Calculated properties

Sc2Hf2CuAg3 [I4mm]; PBEsol; density ρ 9.360 g cm⁻³; mean NN distance 2.845 Å; lattice parameter a 4.599 Å; c lattice constant 13.99 Å; mean interatomic distance between copper and its 14 nearest neighbouring atoms 3.059 Å; mean interatomic distance between silver and its 14 nearest neighbouring atoms 3.087 Å
La$_5$Ca$_3$Sr$_6$ [Pm]; PBEsol; density ρ 3.783 g cm⁻³; mean NN distance 3.718 Å; lattice parameter a 6.825 Å; cell parameter along the b axis 3.835 Å; c lattice constant 22.54 Å; conventional unit cell angle β 93.77 deg
BiTiScLaO$_6$ [Pm]; PBEsol; density ρ 6.338 g cm⁻³; mean NN distance 1.998 Å; lattice parameter a 5.181 Å; cell parameter along the b axis 3.519 Å; c lattice constant 7.713 Å; conventional unit cell angle β 90.21 deg
AuLi$_2$Mg$_3$ [P$\bar{3}$m1]; PBEsol; density ρ 4.417 g cm⁻³; mean NN distance 2.772 Å; lattice parameter a 4.637 Å; c lattice constant 5.727 Å; mean interatomic distance between gold and its 8 nearest neighbouring atoms 2.843 Å; mean interatomic distance between lithium and its 8 nearest neighbouring atoms 2.852 Å
Ti4PdPt3Si4 [P-43m]; r2SCAN; density ρ 8.197 g cm⁻³; mean NN distance 2.532 Å; lattice parameter a 5.864 Å; mean interatomic distance between silicon and its 4 nearest neighbouring atoms 2.539 Å
Re$_2$Ta$_3$Sc [Imm2]; PBE; density ρ 14.60 g cm⁻³; mean NN distance 2.799 Å; lattice parameter a 5.290 Å; cell parameter along the b axis 5.506 Å; c lattice constant 7.501 Å; mean interatomic distance between tantalum and its 6 nearest neighbouring atoms 2.835 Å
Nb$_2$RuVO$_8$ [Immm]; PBEsol (remark: doubtful); density ρ 5.914 g cm⁻³; mean NN distance 1.973 Å; lattice parameter a 5.903 Å; cell parameter along the b axis 6.637 Å; c lattice constant 6.677 Å; mean interatomic distance between ruthenium and its 6 nearest neighbouring atoms 2.017 Å
Al$_3$YN$_4$ [C2/m]; PBEsol; density ρ 4.703 g cm⁻³; mean NN distance 2.036 Å; mean interatomic distance between aluminum and its 6 nearest neighbouring atoms 2.113 Å
Al$_4$CuAg [Cmme]; PBEsol; density ρ 4.841 g cm⁻³; mean NN distance 2.576 Å; lattice parameter a 5.094 Å; cell parameter along the b axis 8.623 Å; c lattice constant 8.725 Å; mean interatomic distance between silver and its 10 nearest neighbouring atoms 2.692 Å
AlScGa$_4$In$_2$O$_{12}$ [P1]; PBE; density ρ 5.393 g cm⁻³; mean NN distance 1.937 Å; lattice parameter a 6.325 Å; cell parameter along the b axis 6.543 Å; c lattice constant 6.886 Å; mean interatomic distance between aluminum and its 6 nearest neighbouring atoms 1.982 Å
NbTaLi$_2$O$_6$ [R3]; PBE; density ρ 5.879 g cm⁻³; mean NN distance 1.940 Å; lattice parameter a 5.187 Å; c lattice constant 13.96 Å; mean interatomic distance between niobium and its 3 nearest neighbouring atoms 1.903 Å; mean interatomic distance between tantalum and its 3 nearest neighbouring atoms 1.913 Å
Ti$_3$YO$_6$ [R3]; PBE; density ρ 4.722 g cm⁻³; mean NN distance 2.034 Å; lattice parameter a 5.299 Å; c lattice constant 14.25 Å; mean interatomic distance between yttrium and its 6 nearest neighbouring atoms 2.283 Å; mean interatomic distance between titanium and its 6 nearest neighbouring atoms 2.074 Å
Mn2NbVO7 [Cm]; PBEsol; density ρ 4.261 g cm⁻³; mean NN distance 1.832 Å; lattice parameter a 6.468 Å; cell parameter along the b axis 8.704 Å; c lattice constant 5.178 Å; conventional unit cell angle β 102.1 deg
In$_2$Al$_2$PAs$_2$Sb [Cmmm]; r2SCAN; density ρ 5.656 g cm⁻³; mean NN distance 2.714 Å; lattice parameter a 7.981 Å; cell parameter along the b axis 11.08 Å; c lattice constant 3.892 Å; mean interatomic distance between indium and its 6 nearest neighbouring atoms 2.785 Å
GaIn$_3$Sb$_2$P$_2$ [Amm2]; PBEsol; density ρ 5.271 g cm⁻³; mean NN distance 2.562 Å; lattice parameter a 4.282 Å; cell parameter along the b axis 8.655 Å; c lattice constant 12.23 Å; mean interatomic distance between antimony and its 4 nearest neighbouring atoms 2.734 Å
2H-silicon carbide; r2SCAN; density ρ 3.223 g cm⁻³; mean NN distance 1.882 Å; mean interatomic distance between silicon and its 4 nearest neighbouring atoms 1.886 Å; mean interatomic distance between carbon and its 4 nearest neighbouring atoms 1.886 Å; vs experimental value: density 3.2 g/cm³ (2H wurtzite, single crystal, X-ray density, X-ray diffraction)